First-principles data

AlZr3C2 MAX phase, Cr-for-Al substitution (CrAl), sublattice concentration 1/6
functional: r2SCAN+rVV10
D(E) averaged from about 0.4 eV below to about 0.4 eV above EF: 0.325 states/eV per atom
spin polarization P close to the Fermi level: -6.80 %
total spin moment per cell: 4.718 μB
largest single-site spin moment (m_max): 4.203 μB

cubic Al2ScLa (Fm-3m, no. 225), Ti-for-Sc substitution (TiSc), sublattice concentration 1/8
functional: r2SCAN+rVV10
D(E) averaged from about 0.4 eV below to about 0.4 eV above EF: 0.551 states/eV per atom

monoclinic GaTi3C (C2/m, no. 12), Ta-for-Ti substitution (TaTi) (next to 1 C), sublattice concentration 1/18
functional: r2SCAN+rVV10
D(E) averaged from about 0.4 eV below to about 0.4 eV above EF: 0.659 states/eV per atom

monoclinic Si7C (Pm, no. 6), As-for-Si substitution (AsSi) (site 2 of 7), sublattice concentration 1/28
functional: HISS
D(E) averaged from about 0.4 eV below to about 0.4 eV above EF: 0.112 states/eV per atom

hexagonal Sc4As3Te (P6_3/mmc, no. 194), Bi-for-As substitution (BiAs) (site 1 of 2), x_Bi = 16.7%
functional: PBEsol
D(E) averaged from about 0.4 eV below to about 0.4 eV above EF: 0.378 states/eV per atom

rhombohedral NiCoHf2Si2 (R3m, no. 160), neutral Ni-on-Si antisite (NiSi) (next to 3 Co and 1 Ni), simulation box of 24 atoms
functional: HSE06
D(E) averaged from about 0.4 eV below to about 0.4 eV above EF: 0.177 states/eV per atom
spin polarization P close to the Fermi level: 20.45 %
total spin moment per cell: 3.986 μB
largest single-site spin moment (m_max): 1.615 μB

rhombohedral CuCoF6 (R-3, no. 148)
functional: PBEsol
remark: doubtful
D(E) averaged from about 0.4 eV below to about 0.4 eV above EF: 0.676 states/eV per atom
spin polarization P close to the Fermi level: -50.39 %
largest single-site spin moment (m_max): 2.506 μB

tetragonal GaPt9V2 (P4/mmm, no. 123), Ni-for-Pt substitution (Ni_{Pt}) (site 1 of 4), x_Ni = 5.56%
functional: PBEsol
D(E) averaged from about 0.4 eV below to about 0.4 eV above EF: 0.865 states/eV per atom
spin polarization P close to the Fermi level: 47.58 %
total spin moment per cell: 3.824 μB
largest single-site spin moment (m_max): 1.106 μB

cubic AlCoSi (F-43m, no. 216), neutral Si vacancy (VSi), simulation box of 24 atoms
functional: PBEsol
D(E) averaged from about 0.4 eV below to about 0.4 eV above EF: 0.618 states/eV per atom

tetragonal Ta5Ba2O9 (P4/mmm, no. 123)
functional: PBEsol
D(E) averaged from about 0.4 eV below to about 0.4 eV above EF: 0.158 states/eV per atom

rhombohedral WV3Ta2 (R-3m, no. 166), neutral Ta-on-W antisite (Ta_{W}), simulation box of 24 atoms
functional: r²SCAN
D(E) averaged from about 0.4 eV below to about 0.4 eV above EF: 0.861 states/eV per atom

orthorhombic SnSi5 (Cmc2_1, no. 36), neutral Sn vacancy (VSn), simulation box of 36 atoms
functional: PBEsol
D(E) averaged from about 0.4 eV below to about 0.4 eV above EF: 0.173 states/eV per atom

tetragonal Zn4CaSi3 (P4/mmm, no. 123), neutral Si interstitial (Si_{i}), simulation box of 32 atoms
functional: PBEsol
D(E) averaged from about 0.4 eV below to about 0.4 eV above EF: 0.231 states/eV per atom

BaZn2Al (R3m), neutral Zn vacancy (site 1 of 2), 32-atom cell
functional: WC
D(E) averaged from about 0.4 eV below to about 0.4 eV above EF: 0.630 states/eV per atom

cubic Rh7Cr (Fm-3m, no. 225), Mo-for-Cr substitution (MoCr), sublattice concentration 1/4
functional: r²SCAN
D(E) averaged from about 0.4 eV below to about 0.4 eV above EF: 1.103 states/eV per atom
spin polarization P close to the Fermi level: 13.66 %
largest single-site spin moment (m_max): 3.051 μB

hexagonal Sn3Sc (P6_3/mmc, no. 194)
functional: PBEsol
D(E) averaged from about 0.4 eV below to about 0.4 eV above EF: 0.590 states/eV per atom

tetragonal Cr4CuSnSe8 (I-4m2, no. 119)
functional: r²SCAN
D(E) averaged from about 0.4 eV below to about 0.4 eV above EF: 0.213 states/eV per atom
spin polarization P close to the Fermi level: 43.60 %
largest single-site spin moment (m_max): 3.111 μB

tetragonal CuAg3 (P4/nmm, no. 129)
functional: HSE06
D(E) averaged from about 0.4 eV below to about 0.4 eV above EF: 0.232 states/eV per atom

monoclinic Fe8NbMg3 (Cm, no. 8)
functional: r²SCAN
D(E) averaged from about 0.4 eV below to about 0.4 eV above EF: 0.704 states/eV per atom
spin polarization P close to the Fermi level: -37.20 %
largest single-site spin moment (m_max): 2.634 μB

fct PtCo, Cd-for-Co substitution (CdCo), sublattice concentration 1/16
functional: PBEsol
D(E) averaged from about 0.4 eV below to about 0.4 eV above EF: 1.120 states/eV per atom
spin polarization P close to the Fermi level: -56.80 %
total spin moment per cell: 33.68 μB
largest single-site spin moment (m_max): 1.917 μB

tetragonal Hf3Te2 (I4/mmm, no. 139), Ti-for-Hf substitution (TiHf) (10-fold site), x_Ti = 6.67%
functional: r2SCAN+rVV10
D(E) averaged from about 0.4 eV below to about 0.4 eV above EF: 0.556 states/eV per atom

tetragonal Sn2NiCu2Ag3 (P-4m2, no. 115), Au-for-Ni substitution (AuNi), sublattice concentration 1/4
functional: BEEF-vdW
D(E) averaged from about 0.4 eV below to about 0.4 eV above EF: 0.335 states/eV per atom

cubic IrFeV6 (Pm-3, no. 200)
functional: HSE06
D(E) averaged from about 0.4 eV below to about 0.4 eV above EF: 0.452 states/eV per atom

cubic CuAgYMg (F-43m, no. 216)
functional: r2SCAN+SOC
D(E) averaged from about 0.4 eV below to about 0.4 eV above EF: 0.622 states/eV per atom